DFT results

formula, space group, case, method, remark, result
MgO, -, 2D sheet, PBEsol, without LO-TO splitting, highest-frequency Γ mode without LO–TO splitting 551 cm⁻¹
Mg3F2Br4, I4/mmm, -, r2SCAN, -, calculated smallest direct gap 3.935 eV
MgLaScO4, "I4mm, #107", at a pressure of 2 GPa, MACE-MPA-0+D3(BJ) (machine-learned potential), -, V/N 12.1 Å3/atom
K5CuSb2, "R-3m, #166", +1.2% biaxial strain parallel to (0001), LDA, -, CBM effective mass 0.18 m_e
Sc2In2GaN5, "R3m, #160", "+3% [0001] uniaxial strain, lateral dimensions fixed", r2SCAN, -, reciprocal of the direction-averaged inverse hole effective mass 0.477 m_e
NbV2WSi8, "Pmmm, #47", at a pressure of 2 GPa, PBE, -, unit-cell parameter a 3.184 Å; b lattice parameter 6.389 Å; unit-cell edge length c 7.907 Å; theoretical density 6.229 g/cc; average nearest-neighbour interatomic distance 2.564 Å; distance from silicon to the closest atom in its first coordination shell 2.501 Å
V3TaNb2C6, P-6, -, MACE-MPA-0 (machine-learned potential), -, V/N 11.4 Å3/atom
LiDy2Co2, "P4/mbm, #127", -, PBE, -, V/N 19.1 Å3/atom